DFT results

optB88-vdW//rev-vdW-DF2 gives dissociation of adsorbed CH3NHCH2 into adsorbed CH3NHCH and an adsorbed H atom on Si-terminated MnP-type RhSi(011) (axes b < a < c) (remark: the same calculation in rev-vdW-DF2 missed its lab check) a forward barrier Ea,fwd, referenced to the adsorbed reactant of 0.77 eV.
harmonic transition-state theory on rev-vdW-DF2 predicts that the transfer of SiI3 from adsorbed cyclo[CH(SiI3)CHCHCHCH] to the Si-terminated TiSi(210) surface (axes b < c < a) to leave adsorbed cyclopentadienyl (remark: this method missed its lab check on barriers; an adsorbate has partly split; close to its periodic image, so may depend on the cell's size; a lower minimum than the products' lies just after the saddle) has a common logarithm of the rate constant of the back reaction in s⁻¹ per site, at 300 °C and unit coverages of -3.4.
r²SCAN + a Boltzmann size-effect model gives CrB-type TaB ((111) single crystal, transport along [10-1], fully diffuse surface scattering (p = 0)) (remark: not checked against measurements; its bulk resistivity comes from a calculation that missed its lab check) a resistivity of a 5 nm wide square wire at 295 K of 40.1 μΩ-cm, a resistivity of a 10 nm wide square wire at 295 K of 25.1 μΩ-cm and a resistivity of a 20 nm wide square wire at 295 K of 17.3 μΩ-cm.
ωB97M-V//PBE0-D3(BJ) gives the gas-phase reaction AlF2I → AlF2 + I (remark: not checked against measurements) a reaction enthalpy ΔrH at T = 298 K of 332.1 kJ/mol.
ωB97M-V//ωB97X-D3(BJ) predicts that the gas-phase ion-pair dissociation e⁻ + AsH(CF3) → As(CF3)⁺ (rearranged) + H⁻ + e⁻ (remark: not checked against measurements) has a reaction threshold energy from thermochemistry at 0 K of 10.74 eV.
r²SCAN+rVV10 predicts that the etch step *Si + *NH2 + HCl(g) → *Si-Cl + NH3(g) (HCl turning NH2 into NH3; once the site has reacted with 2 HCl) on clean β-Si3N4(0001) surface (1.50 nm² slab model) (remark: not checked against measurements; the surface is metastable, as it has a lower form) has an energy change on adsorption of the intact reactant (negative if bound) of -0.73 eV, an overall reaction energy (isolated reactants to isolated products) of -0.02 eV, a reaction energy from separated reactants to adsorbed products of -2.22 eV and a desorption energy E_des of the volatile product of 2.20 eV.
ωB97M-V//r²SCAN+rVV10 gives C2H6 adsorbed on α-quartz SiO2(0001) with 9.7 geminal silanols per nm² (coverage 0.70 per nm², intact) (remark: the same calculation in r2SCAN+rVV10 missed its lab check) an adsorption energy, defined as E(adsorbate/surface) − E(surface) − E(free adsorbate) of -0.23 eV.
ωB97X-D3(BJ) predicts that gaseous SbF2Br⁻ (doublet, anion of: bromodifluoroantimony) has a net atomic charge of antimony in the Hirshfeld scheme of 0.23 e, a lowest Hirshfeld (stockholder) charge at any one fluorine centre of -0.39 e, a maximum F partial atomic charge (Hirshfeld) of -0.30 e, a net atomic charge of bromine in the Hirshfeld scheme of -0.54 e, a Hirshfeld spin population on the Sb atom of 0.85 and an unpaired spin population on each fluorine from Hirshfeld analysis of 0.05.
r²SCAN predicts that F at the Σ3 (112)[1-10] symmetric tilt grain boundary in fcc Cu (substituting for Cu 1.1 Å from the boundary plane, one solute atom per 0.63 nm²) (remark: this method missed its lab check) has a segregation energy from substitutional solution in bulk copper (negative when the solute is bound) of -0.45 eV.
scalar-relativistic LDA gives a free pair of neutral nitrogen and rhodium atoms (zero of energy at infinitely separated atoms, lowest electronic state obtained) (remark: not checked against measurements) an E_int at R = 1 Å of 26.42 eV, an E_int at R = 1.1 Å of 11.40 eV, an E_int at R = 1.2 Å of 2.781 eV, an E_int at R = 1.3 Å of -2.050 eV, an E_int at R = 1.4 Å of -4.554 eV and an E_int at R = 1.5 Å of -5.624 eV.
transition-state theory on HSE06-D3(BJ)//r²SCAN+rVV10 predicts that the reaction [C4H9S]* + Ru(tmm)(CO)3 → [C4H9S]Ru(tmm)(CO)2* + CO (Ru(tmm)(CO)3 = tricarbonyl(trimethylenemethane)ruthenium) at a full inhibitor layer of butanethiol (bound by BuSH + OH* → C4H9S* + H2O; 3.1 per nm²), less one molecule per cell, on amorphous Ta2O5 with 4.7 OH per nm² (1.27 nm² cell, gas at 10 Pa) (remark: not checked against measurements; an unconfirmed saddle; one patch of a glass that a learned potential made; the slab has a lower form; with estimated vibrations) has a log10(r_net / s⁻¹) per site at 150 °C, competing reactions neglected of -14.4, a log10(r_net / s⁻¹) per site at 250 °C, competing reactions neglected of -11.9 and a log10(r_net / s⁻¹) per site at 350 °C, competing reactions neglected of -10.2.
B2GP-PLYP-D3(BJ)//ωB97X-D3(BJ) gives dissociative electron ionisation of an isolated SbH2Br molecule giving neutral SbH2, Br⁺ and 2 outgoing electrons (remark: not checked against measurements) a reaction threshold energy from thermochemistry at 0 K of 14.34 eV.
r²SCAN+rVV10 gives the etch step HF(g) → F (on 1 Zr) + H (on 1 O) (HF splitting its H-F bond, starting over Zr and O) on fluorinated monoclinic ZrO2(-111), with 18.0 F per nm² (1.33 nm² slab model) (remark: the surface is metastable, as it has a lower form) a slab HOMO energy vs. vacuum before the reaction step of -9.63 eV, an energy of the lowest unoccupied state of the initial slab, referenced to vacuum of -4.92 eV and a transition-state shift in the cell's outward dipole moment, referenced to the surface before the step of -0.14 e Å.
HSE06 on r²SCAN geometries predicts that a Zn atom (with a share of the trapped electrons; neighbours O at 2.02, 2.03 and 2.10 Å; nearest metal Ga at 2.52 Å; 1.68 Å from the defect) at an O vacancy (charge 0; the missing O was bonded to 1 Ga and 2 Zn; nearest metals Ga at 1.6 Å, Zn at 1.7 Å, Zn at 2.4 Å, Zn at 2.8 Å and Zn at 2.8 Å) in amorphous Ga-Zn oxide (Ga:Zn = 1:5) (remark: such values missed their lab check; a learned potential made the glass) has a QCC C_Q for Zn-67 of 11.9 MHz and a quadrupole asymmetry parameter η of 0.17.
rev-vdW-DF2 gives the reaction Ni(dmap)2* → Ni(CH3N(CH3)CHCH(CH3)O)(dmap)* + H* on Ni/Si-terminated NiSi(111) (dmap: 1-dimethylamino-2-propoxide) (remark: this method missed its lab check; the surface itself rearranges; DFT didn't follow the whole path) a forward barrier Ea,fwd, referenced to the adsorbed reactant of 1.88 eV and an apparent activation energy relative to the gas-phase reactant of -0.68 eV.
ωB97M-V//ωB97X-D3(BJ) gives H⁻ production by DEA to gas-phase MnH(CO)2 with Mn(CO)2 as the neutral fragment (remark: not checked against measurements; a ground state's spin is unsure) a reaction threshold energy from thermochemistry at 0 K of 1.98 eV.
r²SCAN gives the a fault with a vector of about [0.6 -0.7 0.5], which began as the Ir-rich antiphase boundary on (2 1 0) with displacement vector 1/2[1 -1 1] in CsCl-type IrAl (remark: not checked against measurements; it slid to another displacement vector as it relaxed) an antiphase boundary energy at the chemical potential of elemental Al of 2.677 J/m^2.
scalar-relativistic r²SCAN predicts that a free pair of neutral cobalt and germanium atoms (energies in the center-of-mass system, collision at zero impact parameter, lowest state found) (remark: not checked against measurements; r2SCAN's free Co atom has a configuration that isn't the lowest in CCSD(T)) has a distance of closest approach at 1 eV of 1.653 Å, a distance of closest approach at 3 eV of 1.579 Å, a distance of closest approach at 10 eV of 1.424 Å, a distance of closest approach at 30 eV of 1.225 Å and a distance of closest approach at 100 eV of 0.990 Å.
B2GP-PLYP-D3(BJ)//ωB97X-D3(BJ) gives the gas-phase DI channel e⁻ + AlH3(AsH3) → 2e⁻ + AlH2(AsH3)⁺ + H (remark: not checked against measurements) a reaction threshold energy from thermochemistry at 0 K of 9.38 eV.
r²SCAN predicts that a Ga atom (bonded to 4 O; 3.14 Å from the defect) at interstitial H (charge -1; as a hydroxyl; nearest metals Ga at 2.4 Å, Zn at 2.6 Å, In at 2.7 Å, In at 2.7 Å and Zn at 3.0 Å) in In-Ga-Zn oxide (amorphous, 1:3:6 metal atomic ratio) (remark: such values missed their lab check; a learned potential made the glass; metals trap two of the electrons, and in HSE06 such forms are almost never as stable as charge +1) has a quadrupole interaction constant C_Q of the ⁷¹Ga nucleus of 21.2 MHz and a quadrupole asymmetry parameter η of 0.43.
r²SCAN gives an O atom (bonded to 3 Ga; 2.20 Å from the defect) at interstitial H (charge +1; as a hydroxyl; nearest metals Ga at 2.5 Å, Ga at 2.6 Å, Ga at 2.6 Å, Ga at 3.2 Å and Ga at 3.3 Å) in amorphous Ga2O3 (remark: such values missed their lab check; a learned potential made the glass) an oxygen-17 quadrupolar coupling C_Q of 4.71 MHz and a quadrupole asymmetry parameter η of 0.65.
r²SCAN predicts that an In atom (neighbours O at 2.09, 2.11, 2.12, 2.15 and 2.20 Å; nearest metal Zn at 3.01 Å; 2.45 Å from the defect) at an O vacancy (charge +2; the missing O was bonded to 2 In and 1 Ga; nearest metals In at 2.2 Å, In at 2.5 Å, Ga at 3.0 Å, Ga at 3.1 Å and In at 3.3 Å) in amorphous In-Ga-Zn oxide (In:Ga:Zn = 3:1:2) (remark: such values missed their lab check, which had only other elements; a learned potential made the glass; includes a lasting rearrangement of the glass) has a ¹¹⁵In quadrupole coupling C_Q (eQV_zz/h) of 283 MHz and a quadrupole asymmetry parameter η of 0.73.
HSE06 (partly with r²SCAN force constants) + T-matrix and Boltzmann transport gives a Mn_Si center in 4H-SiC (4H, Si(k) site, charge state -2, 5 unpaired electrons, free-carrier scattering neglected, defect concentration 1 × 10²⁰ cm⁻³) (remark: the same calculation in r2SCAN missed its lab check on dopants that give free carriers; the defect's scattering is probably a little low; leaves out scattering by the defect's spin or reorientation) an average inverse relaxation time for phonon-defect scattering at 2 THz (force-constant change ΔK only) of 0.11 ns⁻¹, an average inverse relaxation time for phonon-defect scattering at 3 THz (force-constant change ΔK only) of 0.59 ns⁻¹, an average inverse relaxation time for phonon-defect scattering at 4 THz (force-constant change ΔK only) of 2.1 ns⁻¹, an average inverse relaxation time for phonon-defect scattering at 6 THz (force-constant change ΔK only) of 30 ns⁻¹, an average inverse relaxation time for phonon-defect scattering at 8 THz (force-constant change ΔK only) of 140 ns⁻¹ and an average inverse relaxation time for phonon-defect scattering at 12 THz (force-constant change ΔK only) of 82 ns⁻¹.
scalar-relativistic PBE0 predicts that a free pair of neutral oxygen and tungsten atoms (zero of energy at infinitely separated atoms, lowest electronic state obtained) (remark: not checked against measurements) has an E_int at R = 0.5 Å of 865.4 eV, an E_int at R = 0.6 Å of 470.9 eV and an E_int at R = 0.7 Å of 260.1 eV.